Calculated properties

## Ba4SSe3 in R-3m, rhombohedral, (11-20) slab, 11.5-Å-thick slab
HISS results
remark: doubtful: it includes the strain energy of another functional's geometry
surface energy γ: 0.69 J/m²

## AuGa in P63/mmc, hexagonal, (11-20) slab, 7.7-Å-thick slab
PET-OMat-S (machine-learned potential) results
surface energy γ: 0.63 J/m²

## B4CaNb in P6/mmm, hexagonal, (11-20) slab, 4.6-Å-thick slab
DFT (r2SCAN) results
surface energy γ: 2.54 J/m²

## InTi in Pmma, orthorhombic, (100) slab, 9.7-Å-thick slab
DFT (r2SCAN) results
surface energy γ: 1.17 J/m²